First-principles data

NbInF3 (Pm-3m) | LDA | density of states N(E) averaged over approximately EF ± 0.2 eV: 1.150 states/eV per atom
monoclinic CH7N7O4 (Pc, monoclinic), at 4 GPa | EV93 (remark: doubtful) | mh* (harmonic average over directions): 5.476 m0
orthorhombic LaCu4In (Cmmm, orthorhombic) | LDA | theoretical Eg: 0.00 eV
tetragonal Rb2TiBr5 (P4/mmm, tetragonal) | r2SCAN | magnetization M: 0.12 μ_B/atom
Sc2TaNbO8 (Pnc2), at 12 GPa | PBEsol | atomic volume: 10.9 Å3/atom
trigonal ScGaAl2O6 (P-3m1, trigonal) | HSE06 | theoretical minimum direct band gap: 5.159 eV
tetragonal Zr6OsNi (I4/mmm, tetragonal) | r2SCAN | E_form: -0.25 eV/atom
orthorhombic SrSn2Se3 (Immm, orthorhombic), +2.4% uniaxial strain along [010] | HSE06 | theoretical Eg: 1.00 eV
orthorhombic Co2Ir3Al4 (Pmmm, orthorhombic), spins up-up-down | v2-sregTM | theoretical Eg: 0.00 eV
tetragonal La6Cu2ZnAg3 (I4mm, tetragonal) | SevenNet-l3i5 (machine-learned potential) | arithmetic mean of the Voigt and Reuss shear moduli: 14.82 GPa | polycrystalline Young's modulus (Hill): 40.44 GPa | stiffness matrix element C11: 71.75 GPa | stiffness matrix element C12: 34.33 GPa | stiffness matrix element C13: 42.64 GPa | stiffness matrix element C33: 66.03 GPa
rhombohedral Ba4Se3 (R-3m, rhombohedral) | rev-vdW-DF2 | E_form: -1.78 eV/atom
Ag2ZrSe3 (Cmc21) | PBEsol | atomic volume: 25.1 Å3/atom
rhombohedral TiNb3Co7Ni (R3m, rhombohedral) | PET-OMat-S (machine-learned potential) | E_form: -0.20 eV/atom
monoclinic cupric molybdate (C2/c, monoclinic) | LDA | density of states N(E) averaged over approximately EF ± 0.4 eV: 0.560 states/eV per atom | spin polarisation near the Fermi level: -23.94 % | maximum local spin moment: 0.388 μ_B
tetragonal MnNi12Ag3 (P4/mmm, tetragonal) | PET-OMat-S (machine-learned potential) | atomic volume: 12.1 Å3/atom
cubic Bi2Ta2O7 (Fd-3m, cubic) | optB86b-vdW (remark: doubtful: it includes the strain energy of another functional's geometry) | E_form: -2.20 eV/atom
tetragonal Sc2PdSb3 (P-4m2, tetragonal) | HSEsol (remark: doubtful) | density of states N(E) averaged over approximately EF ± 0.2 eV: 0.428 states/eV per atom
orthorhombic Y4CdAuZn2 (Pmm2, orthorhombic), +1.5% biaxial strain in the (100) plane | r2SCAN | density of states N(E) averaged over approximately EF ± 0.2 eV: 0.741 states/eV per atom | strain-induced change in total energy: 3.042 meV/atom | average in-plane stress (tensile positive): 1.421 GPa
MnFeNi4Ga2 (P4/mmm) | PBEsol | atomic volume: 11.5 Å3/atom
hexagonal SrCd3Al2 (P6/mmm, hexagonal) | SevenNet-0 (machine-learned potential) | stiffness matrix element C44: 12.05 GPa | Poisson's ratio from the Hill-averaged bulk and shear moduli: 0.376 | longitudinal sound speed in the polycrystalline material: 3.445 km s⁻¹ | vt (polycrystal): 1.538 km s⁻¹ | Debye temperature derived from elastic moduli: 178.6 K
Hf2VSe4Te2 (C2/m), at 6 GPa | HSE06+D3(BJ) | maximum local spin moment: 1.796 μ_B
cubic Ru6CoIr (Pm-3, cubic) | r2SCAN | atomic volume: 13.8 Å3/atom
tetragonal K2CAs2 (I4/mmm, tetragonal) | WC | E_form: 0.18 eV/atom
In7P4As3 (R3m), R3m order with 29% unlike pairs | HSE06 | theoretical minimum direct band gap: 0.870 eV
SnPb2TeO4Br2 (Amm2) | PBEsol | electron effective mass: 0.32 m0
TiIrSi (Pnma) | PBEsol | B0: 226 GPa
tetragonal Nb4TaC4 (I4/m, tetragonal) | MACE-MPA-0 (machine-learned potential) | stiffness matrix element C44: 118.0 GPa | Poisson's ratio from the Hill-averaged bulk and shear moduli: 0.274 | longitudinal sound speed in the polycrystalline material: 7.152 km s⁻¹ | vt (polycrystal): 3.991 km s⁻¹ | Debye temperature derived from elastic moduli: 571.2 K
monoclinic ordered K1.5Rb1.5H2Cl (C2, monoclinic) | BLYP+D3 | E_form: -1.08 eV/atom
rhombohedral titanium(IV) selenide (R-3m, rhombohedral), +1.6% biaxial strain in the (0001) plane | r²SCAN+D3(BJ) (remark: doubtful: the average over energy may be far from the value at the Fermi level itself, and can even change the other way) | density of states N(E) averaged over approximately EF ± 0.2 eV: 0.181 states/eV per atom
monoclinic Ca4AgPd3Zn2 (C2, monoclinic) | r2SCAN | Debye temperature derived from elastic moduli: 259.6 K
tetragonal Sc2Pt8P (P4/mmm, tetragonal) | N12 | atomic volume: 15.4 Å3/atom
trigonal SrMn2O8 (P-3m1, trigonal) | HLE17 (remark: doubtful) | mh* (harmonic average over directions): 3.717 m0